monoclinic C12H17NO6 (P21)
functional: r²SCAN+rVV10
number of 2p electrons per nitrogen atom in filled states: 4.0
centroid of the occupied N 2p PDOS (E_VBM = 0): -6.97 eV

monoclinic SrRhF5 (C2/c)
functional: r2SCAN
average QTAIM atomic volume of Sr: 16.8 Å³
average QTAIM atomic volume of Rh: 12.3 Å³
average QTAIM atomic volume of F: 16.3 Å³